Calculated properties

Crystal; Theory; Result
Hf(N(CH3)2)4 adsorbed on Si-terminated HfSi(210) (axes b < c < a); rev-vdW-DF2; "change in zero-point vibrational energy (ZPVE) upon adsorption 0.12 eV; sum of net atomic Bader charges over the adsorbate -0.41 e; adsorption-induced work function change at a coverage of one adsorbate per 2.14 nm² -0.73 eV; highest-frequency harmonic mode of the adsorbate 3058 1/cm"
cyclo[C(CH2CH3)CH2CH2CH2CH] adsorbate on the Al-terminated (100) surface of NiAl; rev-vdW-DF2; "change in zero-point vibrational energy (ZPVE) upon adsorption -0.06 eV; sum of net atomic Bader charges over the adsorbate -1.46 e; adsorption-induced work function change at a coverage of one adsorbate per 1.0 nm² -0.34 eV; highest-frequency harmonic mode of the adsorbate 3000 1/cm"
IrF3(ads) on Ir(100); rev-vdW-DF2; "change in zero-point vibrational energy (ZPVE) upon adsorption 0.03 eV; sum of net atomic Bader charges over the adsorbate -0.68 e; adsorption-induced work function change at a coverage of one adsorbate per 1.19 nm² 0.51 eV; highest-frequency harmonic mode of the adsorbate 612 1/cm"
AlH2(CH3O) on the Al-terminated (110) surface of D0₂₃ ZrAl3; rev-vdW-DF2; "change in zero-point vibrational energy (ZPVE) upon adsorption 0.04 eV; sum of net atomic Bader charges over the adsorbate -1.03 e; adsorption-induced work function change at a coverage of one adsorbate per 1.47 nm² -0.07 eV; highest-frequency harmonic mode of the adsorbate 3019 1/cm"